crystal  space group  case  method  remark  heat of solution from its element [eV]
D019 WCo3  #194  dilute Mn dopant  r²SCAN  it replaces Co; with a chemical potential of 0.0 eV for the replaced atom  0.30
In2 O1 Sc6  #225  dilute Rh dopant  r²SCAN  it replaces In; with a chemical potential of -1.53 eV for the replaced atom  -1.45
N2 Ta1 Ti1  #123  dilute P dopant  r²SCAN  it replaces N; with a chemical potential of -2.33 eV for the replaced atom  1.26
η-AuSn4  Ccce  dilute In solute  r²SCAN  it replaces Sn; with a chemical potential of 0.0 eV for the replaced atom  -0.30
Cu3SbSe4  I-42m  dilute Mn solute  r²SCAN  it replaces Sb; with a chemical potential of -0.5 eV for the replaced atom  -1.67
fluorite-type CoSi2  -  dilute Sc dopant  r²SCAN  it replaces Si; with a chemical potential of -0.25 eV for the replaced atom  0.44
Ni3 Pt1 Si4  #11  dilute Ga dopant  r²SCAN  it replaces Si; with a chemical potential of -0.31 eV for the replaced atom  -0.35
Cu3Au-type MnNi3  -  dilute Si dopant  r²SCAN  it replaces Mn; with a chemical potential of -0.81 eV for the replaced atom  -1.64
Co1 Mn1 P1  #62  dilute Sn dopant  r²SCAN  it replaces P; with a chemical potential of -1.55 eV for the replaced atom  1.79
alpha-Pt2Si  -  dilute V dopant  r²SCAN  it replaces Si; with a chemical potential of -1.88 eV for the replaced atom  -0.22
N1 Si1 Ti3  #63  dilute Cu dopant  r²SCAN  it replaces Si; with a chemical potential of -2.0 eV for the replaced atom  -0.19
L12 FePt3  #221  dilute Mn dopant  r²SCAN  it replaces Fe; with a chemical potential of -0.96 eV for the replaced atom  -1.82
orthorhombic MnCoSi  -  dilute Ta dopant  r²SCAN  it replaces Mn; with a chemical potential of -0.43 eV for the replaced atom  -0.36
Ru3 Ta1  #187  dilute Mn dopant  r²SCAN  it replaces Ta; with a chemical potential of -1.07 eV for the replaced atom  -1.37
Ba4 Si23  #223  dilute Ga dopant  r²SCAN  it replaces Si; with a chemical potential of 0.0 eV for the replaced atom  -0.84
Ni3 Rh3 S8  #166  dilute Pd dopant  r²SCAN  it replaces Ni; with a chemical potential of -0.58 eV for the replaced atom  -0.24
Si11 Y8  #44  dilute Zn dopant  r²SCAN  it replaces Si; with a chemical potential of -0.2 eV for the replaced atom  -0.41
vasilite (Pd16S7)  -  dilute substitutional Zr impurity at the Pd site (ZrPd)  r²SCAN  with a chemical potential of -0.08 eV for the replaced atom  -3.46
Ge2 Sc1  #63  dilute substitutional B impurity at the Ge site (BGe)  r²SCAN  with a chemical potential of 0.0 eV for the replaced atom  1.29
C1 N3 Ti4  #221  dilute substitutional Y impurity at the Ti site (YTi)  r²SCAN  with a chemical potential of -2.13 eV for the replaced atom  -0.92
HfCoSi  Pnma  dilute Mn solute  r²SCAN  it replaces Co; with a chemical potential of -0.61 eV for the replaced atom  -0.04
orthorhombic PdSe2  -  dilute V dopant  r2SCAN+rVV10  it replaces Pd; with a chemical potential of -0.94 eV for the replaced atom  -1.56
Ag1 Ti2  #139  dilute Si dopant  r²SCAN  it replaces Ag; with a chemical potential of -0.13 eV for the replaced atom  -0.77
hexagonal Mn3Sn  P63/mmc  dilute Si solute  r²SCAN  it replaces Sn; with a chemical potential of -0.16 eV for the replaced atom  -0.25
D019 Fe3Sn  #194  dilute Co dopant  r²SCAN  it replaces Fe; with a chemical potential of 0.0 eV for the replaced atom  0.01
N2 Nb1 Ti1  #123  dilute Sc dopant  r²SCAN  it replaces Nb; with a chemical potential of -1.65 eV for the replaced atom  -4.04
Sc5 Si3  #193  dilute As dopant  r²SCAN  it replaces Si; with a chemical potential of -2.16 eV for the replaced atom  -3.45
ordered TiGe0.25Si1.75  #2  dilute As dopant  r²SCAN  it replaces Ge; with a chemical potential of 0.0 eV for the replaced atom  0.19
D03 Ta3W  Fm-3m  dilute Se solute  r²SCAN  it replaces Ta; with a chemical potential of -0.01 eV for the replaced atom  0.22
Chevrel-phase Mo3S4  -  dilute Bi dopant  r²SCAN  it replaces S; with a chemical potential of -1.47 eV for the replaced atom  0.57
Fe2 W1  #194  dilute Ni dopant  r²SCAN  it replaces Fe; with a chemical potential of 0.0 eV for the replaced atom  -0.07
eta2-CuAl  -  dilute Ca dopant  r²SCAN  it replaces Al; with a chemical potential of -0.26 eV for the replaced atom  0.62